Simulation summary

1. gaseous Cr(CO)3⁻, sextet, anion of: tricarbonylchromium: ωB97M-V//ωB97X-D3(BJ) (remark: a ground state's spin is unsure) sextet-to-doublet electronic energy change 0.24 eV
2. gaseous CoCl2(NH2)⁺, sextet, cation of: amidodichlorocobalt: r2SCAN-D4//ωB97X-D3(BJ) (remark: the doublet is spin-contaminated, so the true gap may differ much) sextet-to-doublet electronic energy change 0.91 eV
3. gaseous Cr(PF3)3⁻, sextet, anion of: tris(trifluorophosphine)chromium: PBE0-D3(BJ)//ωB97X-D3(BJ) (remark: a ground state's spin is unsure) sextet-to-doublet electronic energy change 0.21 eV, electronic energy of the quartet relative to the sextet 0.26 eV
4. gaseous Mo(iPrCp), name: (isopropylcyclopentadienyl)molybdenum: ωB97M-V//ωB97X-D3(BJ) sextet-to-doublet electronic energy change 0.17 eV, electronic energy of the quartet relative to the sextet 0.25 eV
5. gaseous Mo(OAc)2⁻, sextet, anion of: bis(acetato)molybdenum: ωB97M-V//ωB97X-D3(BJ) (remark: the doublet is spin-contaminated, so the true gap may differ much; a ground state's spin is unsure) sextet-to-doublet electronic energy change 0.62 eV
6. gaseous OsO⁺, sextet, cation of: osmium monoxide: r2SCAN-D4//ωB97X-D3(BJ) (remark: the doublet is spin-contaminated, so the true gap may differ much; a ground state's spin is unsure) sextet-to-doublet electronic energy change 0.41 eV